First-principles data

(100) facet of LiF, reaction Li* + F* + 2 N2H4(g) → Li vacancy + LiF(N2H4)2(g) at a top Li atom (originally bonded to 5 F), A = 1.18 nm² per surface cell
functional: RPBE//r2SCAN+rVV10
remark: not checked against measurements
overall reaction energy per atom removed: 1.73 eV

non-crystalline InGaZnO4 carrying 6.9 OH per nm² of surface, surface O atom (bonded to Zn and Ga, and to Sn of the adsorbate; 0.5 Å below the adsorbate-free surface's top heavy atom) beside the adsorbed product of the step O-Sn(iPr)(NMe2)2* + H2O → O-Sn(iPr)(NMe2)(OH)* + HNMe2 (earlier: Sn(iPr)(NMe2)3 binds at O-H and loses NMe2 as HNMe2), 0.86 nm⁻² coverage
functional: r2SCAN+rVV10
remark: one small patch, and a learned potential made the glass; the surface is metastable, as it has a lower form; the product may have lower forms
bonded O–Zn distance: 1.90 Å
bonded O–Ga distance: 1.94 Å
O–Sn(ads) bond length: 2.08 Å

tantalum disilicide in P6222, hexagonal, C40-type structure, tensile axis [0001], uniaxial stress state
functional: DFT (r2SCAN)
remark: past the first instability in r2SCAN
stored elastic energy at 17.5% elongation: 362.6 meV atom⁻¹
stored elastic energy at 20% elongation: 443.1 meV atom⁻¹
stored elastic energy at 22.5% elongation: 523.2 meV atom⁻¹
stored elastic energy at 25% elongation: 601.1 meV atom⁻¹

2H-MoSe2:O (P63/mmc, [O] = 3.2×10²⁰ cm⁻³, 1% of Se sites), layered bulk, periodic dopants (q = 0), undoped r2SCAN+rVV10 cell, w/o SOC
functional: r2SCAN on r2SCAN+rVV10 geometries
remark: not checked against measurements
energy of the conduction valley at 0.25 of the way from K to H relative to the band edge in the undoped host: 0.179 eV
shift on doping of the conduction valley located 0.25 of the way from K to H relative to the conduction band minimum: -0.040 eV
energy depth of the K valence valley under the valence band edge, undoped host: 0.322 eV
doping-induced change in the depth of the K valence valley below the VBM: 0.030 eV